WNbCuAl5 in P4/mmm, No. 123 | SevenNet-l3i5 (machine-learned potential) | stiffness matrix element C11 164.7 GPa | stiffness matrix element C12 165.1 GPa | stiffness matrix element C13 82.12 GPa | stiffness matrix element C33 210.7 GPa | stiffness matrix element C44 51.88 GPa
PbHgS2 in P-4m2, No. 115 | DFT-PBE (remark: doubtful: the cell is unstable against strain in DFT) | stiffness matrix element C11 53.39 GPa | stiffness matrix element C12 30.49 GPa | stiffness matrix element C13 37.94 GPa | stiffness matrix element C33 50.23 GPa | stiffness matrix element C44 -16.27 GPa
ZrSiC2 in R3m, No. 160 | DFT-PBEsol (remark: doubtful: the cell is unstable against strain in DFT) | stiffness matrix element C11 283.5 GPa | stiffness matrix element C12 93.79 GPa | stiffness matrix element C13 96.72 GPa | stiffness matrix element C33 362.4 GPa | stiffness matrix element C44 -18.51 GPa
In2GaAlSe6 in R3, No. 146 | MACE-MPA-0 (machine-learned potential) | stiffness matrix element C11 72.89 GPa | stiffness matrix element C12 67.68 GPa | stiffness matrix element C13 26.53 GPa | stiffness matrix element C33 63.72 GPa | stiffness matrix element C44 -6.68 GPa
Li2AuAs in Fm-3m | DFT (LDA) (remark: doubtful: the cell is unstable against strain in DFT) | stiffness matrix element C11 48.64 GPa | stiffness matrix element C12 84.95 GPa | stiffness matrix element C44 50.57 GPa
RbCuMgF4 in P4/mmm, No. 123 | SevenNet-0 (machine-learned potential) (remark: doubtful: the cell is unstable against strain in DFT) | stiffness matrix element C11 92.50 GPa | stiffness matrix element C12 47.58 GPa | stiffness matrix element C13 2.90 GPa | stiffness matrix element C33 57.03 GPa | stiffness matrix element C44 -14.76 GPa
SrSnN2 in P4/nmm, No. 129 | DFT-PBE (remark: doubtful: the cell is unstable against strain in DFT) | stiffness matrix element C11 109.1 GPa | stiffness matrix element C12 142.9 GPa | stiffness matrix element C13 50.46 GPa | stiffness matrix element C33 174.8 GPa | stiffness matrix element C44 43.98 GPa
Mo2CoNi in P4/mmm, No. 123 | PET-OMat-S (machine-learned potential) | stiffness matrix element C11 182.8 GPa | stiffness matrix element C12 319.7 GPa | stiffness matrix element C13 139.7 GPa | stiffness matrix element C33 415.5 GPa | stiffness matrix element C44 61.66 GPa